First-principles data

Formula, Space group, System, Method, Remark, Result, observed
ZrGeTe4, Cmc21, "(110) surface, 11.5 Å film", MACE-MPA-0 (machine-learned potential), -, surface energy 0.49 J m-2, -
In2AlP3, "P3m1, No. 156", "neutral F_i center, 24 atoms per supercell, pure elements as reference", PBE, -, defect formation energy -2.28 eV, -
θ-aluminium oxide, "C2/m, No. 12", -, HSE06+D3(BJ)-ATM, -, calculated width of the largest electronic gap close to EF 6.273 eV; calculated HOMO-LUMO gap 6.273 eV, band gap 7.4 eV (θ)
LaY, "P-6m2, No. 187", -, PBEsol, -, D(E) averaged from about 0.4 eV below to about 0.4 eV above EF 1.662 states/eV per atom, -
Zr2NbCN2, Imm2, "(010) surface, 4.5 Å film", PBEsol, -, surface energy 1.65 J m-2, -
Si2CGe, "Pmn2_1, No. 31", -, PBEsol, -, D(E) averaged from about 0.4 eV below to about 0.4 eV above EF 0.142 states/eV per atom, -
Cd2HfTiO6, "R3, No. 146", -, PBE, -, ΔE_mix vs. R3c CdHfO3 and R3c CdTiO3 11.87 meV per atom, -
ZrPtSi, "Pnma, No. 62", "(010) slab, 3.9 Å thick", PBE, -, surface energy 2.10 J m-2, -
ZnMnTe2, P312, -, SevenNet-l3i5 (machine-learned potential), not the ground state, mean atomic volume 24.2 Å3/atom, -
Ta3Nb2Si4C, Imm2, -, PBEsol, -, D(E) averaged from about 0.4 eV below to about 0.4 eV above EF 0.623 states/eV per atom, -
HfZrGeSiO8, "I-4, No. 82", -, HSE06@PBE, -, calculated energy gap 6.12 eV, -
Sr2SeS, "P4/mmm, No. 123", -, PET-OMAD-S+D3(BJ) (machine-learned potential), -, mean atomic volume 27.1 Å3/atom, -
Pd2Pt2SiGe3, I4mm, -, r2SCAN, -, mean atomic volume 15.6 Å3/atom, -
HfZrN2, Pmmn, -, PBE, -, mean atomic volume 12.0 Å3/atom, -
TiOHCl, "Pmm2, No. 25", -, PBEsol, -, D(E) averaged from about 0.4 eV below to about 0.4 eV above EF 0.444 states/eV per atom; DOS spin polarization near EF 11.67 %; maximum site-projected spin moment 0.833 Bohr magnetons, -
fcc copper, -, "(110) slab, 6.3 Å thick", LDA, doubtful: it includes the strain energy of another functional's geometry, surface energy 2.32 J m-2, Cu (Fm-3m): mean surface energy 1.65 J/m² (solid-vapour)
cobalt disilicide, -, "(110) surface slab, film thickness ~10 Å", PBE, -, D(E) averaged from about 0.2 eV below to about 0.2 eV above EF 0.483 states/eV per atom, -
In3NP2, "P3m1, No. 156", "(11-20) slab, 3.9 Å thick", r2SCAN, -, ionization potential (IP) 5.65 eV, -
α-quartz SiO2, P3121, "(0001) surface, 9.1 Å film", PBEsol, -, ionization potential (IP) 8.38 eV, SiO2 (amorphous): ionisation energy 9.4 eV
InGa5N6, "P3m1, No. 156", "neutral Va_Ga center (site 2 of 5), 36-atom simulation cell", PBEsol, "doubtful: the moment doesn't fit the electron count, so bands are partly filled on this k-mesh", total magnetization of the cell 2.152 Bohr magnetons; maximum site-projected spin moment 0.275 Bohr magnetons, -
ZrTiCu2, "Cm, No. 8", "Ag_Ti center (6-fold site), 16.7% Ag-doped", r2SCAN, -, D(E) averaged from about 0.4 eV below to about 0.4 eV above EF 0.898 states/eV per atom, -
W2CoNi, "Pmmm, No. 47", "(110) slab, 6.5 Å thick", PBE, -, work function 5.09 eV, -
NiCu, "Pm-3m, No. 221", -, PBE, -, cell length a 2.833 Å; mass density 8.931 g/cm^3; average distance from each atom to its closest neighbor 2.453 Å; min. internuclear distance 2.453 Å, -
carbon, "Fd-3m, No. 227", "(110) slab, slab thickness 3.8 Å, H-passivated", LDA, -, ionization potential (IP) 4.06 eV, -